Computed values

Ca6SnS8 (space group Fm-3m) / TM / formation energy from the elements -1.93 eV atom⁻¹
CuAuBi3 (space group P21/m) / DFT-PBEsol / lowest ω_opt(Γ) (< 0 if imaginary) 33.86 cm⁻¹
Ta4Ni5Ir3 (space group C2/m) / DFT-r2SCAN / average distance from Ir to its 12 nearest neighbors 2.678 angstrom / average distance from Ni to its 12 nearest neighbors 2.698 angstrom
RbScSnBr6 (space group P312) / DFT (LDA) (remark: doubtful) / m_h* (harmonic average over directions) 4.644 m0
Ca2SeH2 (space group I4/mmm), on the lattice of Sr2SeH2 / DD-RSH-CAM / theoretical direct band gap 3.581 eV
Al3InPAsSb2 (space group Cm) / DFT-HSE06 (remark: doubtful: it includes the strain energy of another functional's geometry) / mixing energy relative to In4PAsSb2 and Al4PAsSb2 in the I-42m structure 2.723 meV per atom
YNi2Si2 (space group I4/mmm), +1% biaxial strain in the (110) plane / OFR2 / average DOS within approximately ±0.2 eV of the Fermi level 0.630 states/eV per atom / elastic strain energy 2.115 meV per atom / mean biaxial stress (tension positive) 2.314 GPa
MgPb4S5 (space group R-3m) / PBE0 / theoretical band gap E_g 1.36 eV
Ti2WAl (space group P4/mmm) / DFT-r2SCAN / formation energy from the elements -0.30 eV atom⁻¹
RbNa2BiBr6 (space group R3) / DFT-r2SCAN / average electron effective mass 1.30 m0
ScPt3Al2 (space group P4/mmm) / vdW-DF-C09 / mean atomic volume 15.4 Å3/atom
RbHgBiBrCl5 (space group P1) / DFT-PBEsol / bulk modulus B_0 11 GPa
ScSbSe3 (space group P21/m) / DFT-HSE06 / theoretical direct band gap 1.483 eV
NbSnS2Se2 (space group P-3m1), +2.4% biaxial strain in the (0001) plane / r2SCAN+D3(BJ) / length of lattice vector a 3.669 angstrom / cell parameter along the c axis 11.90 angstrom / theoretical density 5.192 g/cm³ / mean distance to the closest neighbouring atom 2.603 angstrom / smallest first-neighbour distance of niobium 2.633 angstrom / largest Nb–ligand distance in the first coordination shell 2.633 angstrom
NiPtPd8Bi2 (space group C2/m) / vdW-DF3-opt2 / average DOS within approximately ±0.4 eV of the Fermi level 0.898 states/eV per atom
La2GeCN4F2 (space group C2/m) / vdW-DF-C09 / mean atomic volume 14.3 Å3/atom